{"compound": "Mo5Si3", "space_group": "I4/mcm", "system": "W5Si3-type structure, in tension along [100], other stresses relaxed", "method": "r²SCAN", "distance between the Mo-Si neighbours that the load stretches most (at 0% tensile strain) [Å]": 2.590, "distance between the Mo-Si neighbours that the load stretches most (at 1% tensile strain) [Å]": 2.606, "distance between the Mo-Si neighbours that the load stretches most (at 2.5% tensile strain) [Å]": 2.631, "distance between the Mo-Si neighbours that the load stretches most (at 5% tensile strain) [Å]": 2.676, "distance between the Mo-Si neighbours that the load stretches most (at 7.5% tensile strain) [Å]": 2.728, "distance between the Mo-Si neighbours that the load stretches most (at 10% tensile strain) [Å]": 2.786}